DFT results

HfTiS6, sheet by PBE (remark: doubtful) => CBM depth below vacuum 5.2 eV
PbTe, two-dimensional crystal by HSE06@PBE => CBM depth below vacuum 3.0 eV
Sn$_2$SSe$_3$, two-dimensional crystal by LDA (remark: doubtful) => CBM depth below vacuum 5.5 eV
Ge2SeTe, sheet, -1% uniaxial strain in its plane, at right angles to a shortest lattice vector by PBE0@PBE => CBM depth below vacuum 3.1 eV
CdMnCl4, sheet, +1.2% biaxial strain in its plane by PW91 => CBM depth below vacuum 4.5 eV
Bi$_4$Se$_3$S$_3$, two-dimensional crystal by PBE (remark: doubtful) => CBM depth below vacuum 3.7 eV
HfSSe, sheet by r2SCAN (remark: doubtful) => CBM depth below vacuum 4.9 eV
NbWReS$_6$, two-dimensional crystal, isotropic in-plane strain of +2.4% by PBE => CBM depth below vacuum 4.8 eV
NbOBrI, two-dimensional crystal by rVV10 => CBM depth below vacuum 4.7 eV
GaSe, two-dimensional crystal, isotropic in-plane strain of +2% by HSE06 => CBM depth below vacuum 3.7 eV
SnCdSe2, sheet by HSE06 (remark: doubtful) => CBM depth below vacuum 3.6 eV
WMoTe$_4$, two-dimensional crystal by PBE0 => CBM depth below vacuum 3.3 eV
MoSeTe, two-dimensional crystal by HSE06@PBE (remark: doubtful) => CBM depth below vacuum 3.8 eV
Sb2Se2Te, sheet, +0.75% uniaxial strain in its plane, at right angles to a shortest lattice vector by HSE06@PBE => CBM depth below vacuum 4.5 eV
BiSbI$_6$, two-dimensional crystal by LDA => CBM depth below vacuum 3.9 eV
InTe, two-dimensional crystal by revPBE+D3(BJ) => CBM depth below vacuum 3.7 eV
HfZrS$_2$Se$_2$, two-dimensional crystal, isotropic in-plane strain of +2% by PBE (remark: doubtful) => CBM depth below vacuum 5.1 eV
Sb$_4$S$_3$Te$_3$, two-dimensional crystal, isotropic in-plane strain of +1% by LAK (remark: doubtful) => CBM depth below vacuum 5.0 eV
Sb$_2$S$_3$, two-dimensional crystal, isotropic in-plane strain of +2% by BLYP+D3 => CBM depth below vacuum 4.8 eV
Zn$_2$PBr, two-dimensional crystal, ε$_{xx}$ = +1.5%, other strain components zero, x ∥ shortest lattice vector by r²SCAN+D3(BJ) (remark: doubtful) => CBM depth below vacuum 3.7 eV
GeBiSbS4, sheet, +0.8% biaxial strain in its plane by PW91 (remark: doubtful) => CBM depth below vacuum 5.9 eV
InGaS$_2$, two-dimensional crystal by r²SCAN+rVV10 (remark: doubtful) => CBM depth below vacuum 4.3 eV
MgCl$_2$, two-dimensional crystal by HSE06 => CBM depth below vacuum 1.9 eV
Bi$_2$Te$_2$Se, two-dimensional crystal, isotropic in-plane strain of +3% by PBE (remark: doubtful) => CBM depth below vacuum 5.3 eV
Hf$_2$N$_2$FBr, two-dimensional crystal by PBE (remark: doubtful) => CBM depth below vacuum 4.0 eV
BP, two-dimensional crystal by PBE+D3(BJ) => CBM depth below vacuum 4.4 eV
SnO, two-dimensional crystal, -1% uniaxial strain along the shortest lattice vector by r2SCAN => CBM depth below vacuum 2.4 eV
SnSSe, sheet by r2SCAN (remark: doubtful) => CBM depth below vacuum 5.4 eV
BiInSb$_2$Te$_6$, two-dimensional crystal, isotropic in-plane strain of +1.2% by PBE+D3(BJ) (remark: doubtful) => CBM depth below vacuum 4.6 eV
In$_3$GaSe$_3$S, two-dimensional crystal, isotropic in-plane strain of -0.75% by HSE06 (remark: doubtful) => CBM depth below vacuum 4.1 eV
PdSeO$_3$, two-dimensional crystal by HSE06 => CBM depth below vacuum 3.5 eV
GeSb2Te4, sheet by PBE0@PBE (remark: doubtful) => CBM depth below vacuum 4.3 eV